Computed values

When AgPd5S8(100) (space group No. 216) is calculated with r²SCAN, the E_surf is 0.59 J m-2.
When Li4Mo3O8(100) (space group No. 5) is calculated with r²SCAN+U+rVV10, the E_surf is 1.01 J m-2.